First-principles data

GaRh6V (P4/mmm), substitutional silver on the rhodium site (Ag_Rh) (next to 8 Rh and 4 V), site fraction 1/24 / BEEF-vdW / average DOS within approximately ±0.4 eV of the Fermi level 0.888 states/eV per atom
Ga6Cu4La (P-6m2) / r2SCAN / cell length a 7.048 Å / c 4.088 Å
FeK2O6I (Fm-3m), neutral vacancy on the iron sublattice (V_Fe), 40-atom host supercell, chemical potentials taken from the elemental phases / r²SCAN+rVV10 (remark: not the ground state) / defect formation enthalpy ΔHf 7.2 eV
Al2CuPtTi2(11-20) (P-6m2), d_slab = 4.3 Å / PBEsol / electron work function 4.7 eV
Cu2AgNi3O6 (C2/m) / PBEsol (remark: doubtful: it relaxed to a cell whose proportions differ from the given one's by over 8%) / average DOS within approximately ±0.4 eV of the Fermi level 0.483 states/eV per atom / spin polarisation near the Fermi level 62.96 % / highest spin magnetic moment among all atomic sites 0.714 Bohr magnetons / E_mix (ref. CuNiO2 and AgNiO2, both R-3m) 10.35 meV atom⁻¹
K3F2Br(100) (Immm), d_slab = 6.4 Å / r²SCAN+SOC / EA 1.0 eV
Rh2LaP2(100) (I4/mmm), d_slab = 8.3 Å / r²SCAN+SOC / electron work function 4.1 eV
Fr3IrF6 (Fm-3m), neutral F vacancy, 30-atom cell / r2SCAN (remark: doubtful: differences from other cells or methods may come from unequal k-meshes, smearings or other settings) / highest spin magnetic moment among all atomic sites 0.482 Bohr magnetons
Zr2Pd2Au (Cmcm), (001) surface, 9.7 Å film / BEEF-vdW / average DOS within approximately ±0.2 eV of the Fermi level 0.826 states/eV per atom
ordered AuBr0.5I0.5, free-standing 2D crystal / HSE06 / calculated max. energy gap near EF 2.926 eV / calculated ε(lowest unoccupied) − ε(highest occupied) 2.926 eV
ScFe2Al4 (I4/mmm), neutral Sc vacancy, 28-atom cell, from the pure elements / MACE-MPA-0 (machine-learned potential) / defect formation enthalpy ΔHf 1.1 eV
WNbSe3Te (P3m1), substitutional antimony on the tellurium site (Sb_Te) (site 2 of 2), site fraction 1/6 / PET-OMat-S (machine-learned potential) (remark: doubtful: it includes the strain energy of another functional's geometry) / substitution energy E_sub 0.9 eV